Compound, Space group, Case, Theory, Result
monoclinic Pb₅CdS₆, "C2/m, #12", "(010) facet, 18.5 Å slab", r2SCAN+rVV10, E_vac − E_VBM 4.60 eV
tetragonal Cu₉SbAs₂S₁₂, "I-42m, #121", "P replacing As, substitution level 1/4", r2SCAN meta-GGA, substitution energy E_sub -0.54 eV